First-principles data

We ran r2SCAN+rVV10 on I4/mmm Mn2Au(001) on Fd-3m Si(111) (remark: this method failed a lab check: work of separation) and found that its work of separation is 2.57 J/m².
We ran r2SCAN+rVV10 on W(110)/fluorite-type ThO2(111) (remark: this method failed a lab check: a work of adhesion's change between two substrates) and found that its work of separation is 1.56 J/m², its work of adhesion (at most twice the metal's surface energy) is 1.56 J/m² and its contact angle is 127 degrees.
When V2B3(010) deposited on VB(010) is calculated with r2SCAN+rVV10, the work of separation is 8.47 J/m², the shortest distance across is 2.30 Å and the contact potential is 0.174 eV.
We ran r2SCAN+rVV10 on Ta(110) deposited on SrGa4O7(110), lattice match 2 (remark: this method failed a lab check: work of separation) and found that its work of separation is 2.27 J/m².
We ran r2SCAN+rVV10 on ZnTe(100) deposited on BaZrO3(100), lattice match 2 and found that its work of separation is 1.03 J/m², its shortest distance across is 1.93 Å and its interface dipole is 1.06 eV.
When ThOS(001) deposited on ZnIn2Se4(001), lattice match 2 is calculated with r2SCAN+rVV10, the work of separation is 0.971 J/m², the shortest distance across is 2.58 Å and the interface dipole is 0.156 eV.
We ran r2SCAN+rVV10 on HfB12(110) deposited on RuAl(110) and found that its work of separation is 5.31 J/m², its shortest distance across is 2.08 Å and its contact potential is 0.312 eV.
We ran r2SCAN+rVV10 on AlN(10-10) deposited on InSbS3(001) and found that its work of separation is 1.03 J/m², its shortest distance across is 1.73 Å and its interface dipole is -0.350 eV.
When hexagonal Co(10-11) deposited on MgBe2N2(10-11) is calculated with r2SCAN+rVV10 (remark: this method failed a lab check: work of separation), the work of separation is 1.75 J/m².
When Zr(0001) deposited on MgAl2O4(111) is calculated with r2SCAN+rVV10 (remark: this method failed a lab check: work of separation), the work of separation is 2.75 J/m².
We ran r2SCAN+rVV10 on BaNbO3(100) deposited on CuAl(001) and found that its work of separation is 2.17 J/m², its shortest distance across is 1.98 Å and its contact potential is -2.14 eV.
We ran r2SCAN+rVV10 on Sr2TiO4(110) deposited on Ba2ZnSb2(010) and found that its work of separation is 0.761 J/m², its shortest distance across is 2.52 Å and its interface dipole is 0.240 eV.
When HfSi2(010) deposited on WC(10-10), lattice match 2 is calculated with r2SCAN+rVV10, the work of separation is 4.03 J/m², the shortest distance across is 1.86 Å and the contact potential is -1.31 eV.
We ran r2SCAN+rVV10 on Cu2O(110) deposited on Ca2Si(011) and found that its work of separation is 3.02 J/m², its shortest distance across is 2.23 Å and its interface dipole is 1.39 eV.
We ran r2SCAN+rVV10 on LaGaO3(001) deposited on CaBr2(010), lattice match 2 and found that its work of separation is 0.879 J/m², its shortest distance across is 2.25 Å and its interface dipole is -1.15 eV.
When Ni3Sn4(001) deposited on Cu3Au(100) is calculated with r2SCAN+rVV10, the work of separation is 2.60 J/m², the shortest distance across is 2.34 Å and the contact potential is -0.123 eV.